DFT results

PET-OMAD-S (machine-learned potential) gives Li6PAs in No. 123 a shear modulus (Hill average) of 15.74 GPa, a Young's modulus (Hill average) of 41.23 GPa, an elastic constant C11 of 55.27 GPa, an elastic constant C12 of 29.45 GPa, an elastic constant C13 of 26.27 GPa and an elastic constant C33 of 50.61 GPa.